Computed values

We ran TASK on interstitial H near the interface of amorphous SiO2 on β-Ga2O3(-201) (5.2 Å into the β-Ga2O3 from interface 2, bonded to 1 O at charge +1, bonded to 2 Ga at charge -1) (remark: one site in one model; its depth differs with its charge; the same calculation in HSE06 missed its lab check) and found that its E(+1/-1) − EV(β-Ga₂O₃) is 3.31 eV.